{"formula": "the reaction CHCHCC* → C2H2* + C2* on Mo(321)", "xc": "r2SCAN+rVV10//rev-vdW-DF2", "remark": "not checked against measurements", "reaction energy for separately adsorbed reactants and products [eV]": -0.71}
{"formula": "reaction RuCp2* + O* → Ru(Cp)* + cyclo[CH(O)CHCHCHCH]* on Ru(0001)", "xc": "RPBE//rev-vdW-DF2", "remark": "this method puts whole depositions too far uphill", "reaction energy for separately adsorbed reactants and products [eV]": -0.46}
{"formula": "a-SiO2 with an OH site density of 4.1 sites/nm²", "case": "reaction [C4H9O3P]H* + Hf(NMe2)4 → [C4H9O3P]Hf(NMe2)3* + HNMe2 (Hf(NMe2)4 = tetrakis(dimethylamido)hafnium) at a full inhibitor layer of butylphosphonic acid (bound by BuPO3H2 + OH* → PC4H10O3* + H2O; 3.4 per nm²), less one molecule per cell,, cell footprint 1.45 nm²", "xc": "ωB97M-V//r2SCAN+rVV10", "remark": "not checked against measurements; a chelated product may be lower; one patch of a glass that a learned potential made; the slab has a lower form", "ΔE_rxn (separated reactants → adsorbed products) [eV]": -3.36, "E(separated products) − E(separated reactants) [eV]": -2.25}
{"formula": "otherwise clean Si(001)-(2×1) surface", "case": "reaction SiH2CH3* → SiH(CH3)* + H* (decomposition of an adsorbed fragment; the group's H moves to a surface Si atom that is bonded to its site, and its Si atom bonds to a surface Si atom that is bonded to its site) at neighbouring atoms of two dimers in one row (Si-SiH2CH3 and Si-H), cell cross-section 2.36 nm² parallel to the surface", "xc": "HSE06-D3(BJ)//r2SCAN+rVV10", "remark": "not checked against measurements; a bare dimer is flat rather than buckled in some state; a structure isn't fully relaxed; its electronic state is in doubt", "reaction energy for forming the product at the most favorable site found [eV]": -0.80}
{"formula": "bare C54-TiSi2(001)", "case": "reaction [C5H7O2]* + Ru(tmm)(CO)3 → [C5H7O2]Ru(tmm)(CO)2* + CO (Ru(tmm)(CO)3 = tricarbonyl(trimethylenemethane)ruthenium) at a full inhibitor layer of acetylacetone (enol) (bound by Hacac → C5H7O2* + H*; 2.6 per nm²), 1.57 nm² cell", "xc": "r2SCAN+rVV10", "remark": "not checked against measurements; the slab has a lower form", "E(separated products) − E(separated reactants) [eV]": 1.84}